According to HSE06@PBE, KAlMo2O8 (space group P-3m1) (+2.4% biaxial strain in the (0001) plane, other dimensions held) has a computed band gap of 5.63 eV.
According to AM05, CuInS2 (space group #31) has a computed band gap of 0.00 eV. Experimentally, CuInS2 (chalcopyrite, I-42d) has a band gap of 1.55 eV.
According to DFT (LDA), VSnS4 (space group P3m1) (spins ferromagnetic) has a computed band gap of 0.00 eV.
According to WC, LaCu2Ge2 (space group #139) has a computed band gap of 0.00 eV.
According to DFT-PBEsol, ordered Ga0.25In0.75N (space group #8) has a computed band gap of 0.00 eV.
According to GLLB-SC, InGaO3 (space group R-3) has a computed band gap of 3.70 eV. In experiments on InGaO3 (β-Ga2O3 type, C2/m), the band gap is 3.3 eV (approximate).
According to DFT-PBE, TaWC2 (space group #166) (-3% biaxial strain in the (10-10) plane) has a computed band gap of 0.00 eV.
At the DFT-PBEsol level, AgGa (space group #65) (on the lattice of AgAl) shows a computed band gap of 0.00 eV.
According to optB88-vdW, LaYPt4Si4 (space group #65) (-1% uniaxial strain along [100]) has a computed band gap of 0.00 eV.
At the DFT-r2SCAN level, Sn7Si5 (space group P3m1) (at 0.5 GPa) shows a computed band gap of 0.00 eV.
At the PW91 level, rhombohedral GaLaO3 (+2.4% biaxial strain in the (0001) plane) shows a computed band gap of 2.83 eV. When unstrained GaLaO3 (orthorhombic perovskite, Pnma) is measured, the band gap is 4.4 eV.
At the HSE06@PBE level, RbKMg2F6 (space group #123) shows a computed band gap of 9.55 eV.
According to DFT (LDA), InGa5Sc2N8 (space group #111) (on the lattice of InGa5Al2N8) has a computed band gap of 2.50 eV.
At the HSE06@PBE level, Na2TaNbO6 (space group #146) shows a computed band gap of 4.51 eV.
According to HSE06@PBE, Li3Bi (space group #194) (+2.4% uniaxial strain along [11-20]) has a computed band gap of 0.82 eV. Experiment gives unstrained Li3Bi (Fm-3m) a band gap of 0.7 eV (thermal gap).
At the DFT-PBE level, ZrNb5N6 (space group #65) (at 6 GPa) shows a computed band gap of 0.00 eV.
At the HSE06@PBE level, K2NaAlF6 (space group #225) shows a computed band gap of 9.41 eV.
At the HSEsol level, tetragonal PbTiO3 (+1.6% uniaxial strain along [110], other dimensions held) shows a computed band gap of 2.86 eV.
According to DFT-PBEsol, W3Co3Ge2Si (space group #189) (on the lattice of Ti3Co3Ge2Si) has a computed band gap of 0.00 eV.
According to DFT-PBEsol, Cu2O (space group Pn-3m) (+3% uniaxial strain along [110]) has a computed band gap of 0.49 eV. In the lab, unstrained Cu2O (Pn-3m) shows a band gap of 2.0 eV (0 K).
According to HSEsol, HfO2 (space group #152) has a computed band gap of 6.04 eV. In experiments on HfO2 (phase not stated), the band gap is 5.8 eV (approximate value).
According to DFT-PBE, CdHg5Se6 (space group Pm) has a computed band gap of 0.00 eV.
According to HSE03, YScB2O6 (space group #148) (+3% biaxial strain in the (0001) plane) has a computed band gap of 6.05 eV.
At the GW (G0W0@PBE) level, TiSiO4 (space group Cmmm) shows a computed band gap of 2.87 eV.